Computed values

## vanadium(IV) oxide(R), (100) slab, 6.9 Å thick film
DFT-r2SCAN results
remark: doubtful: it includes the strain energy of another functional's geometry
surface energy: 0.78 J/m²

## TiTaC$_2$ in R$\bar{3}$m, (10$\bar{1}$0) slab, 4.5 Å thick film
MACE-MPA-0 (machine-learned potential) results
surface energy: 3.69 J/m²